Calculated properties

wurtzite AlN [P63mc], (10-10) surface, 8.1 Å film by PBE0@PBE -> E_vac − E_VBM 6.96 eV; vs experiment: AlN (P63mc): ionisation energy 9.5 eV (air-exposed epitaxial film, unchanged after sputter and anneal, synchrotron ARUPS)
Rb2SnBr3Cl3 [Fmm2] by PBE+D3 -> electron effective mass m* 0.50 mₑ
AlC2V [P3m1], neutral C vacancy (next to 1 Al and 3 V), 32-site supercell by DFT (PBE) -> density of states within about 0.4 eV of the Fermi energy 0.280 states/eV per atom
GeSi2N4 [Pm], neutral N vacancy (site 4 of 8), 28-atom cell by DFT (LDA) (remark: doubtful) -> total magnetization of the cell 0.469 μ_B, maximum local spin moment 0.069 μ_B